DFT results

crystal & case & method & mean length of the O-Zr bonds to the surface [Å] & mean Bader charge of a molecule's largest adsorbed fragment [e] & change in the cell's dipole moment from the uninhibited surface (positive if its positive end points outward) [e Å] \\
\hline
hydroxylated m-ZrO$_2$($\bar{1}$11) slab carrying 4.5 bridging OH per nm² & full inhibitor layer of ethanol (bound by EtOH + OH* → C2H5O* + H2O), 1.33 nm² cell, 4.5 molecules per nm² & r²SCAN+rVV10 & 2.23 & -0.69 & 0.35 \\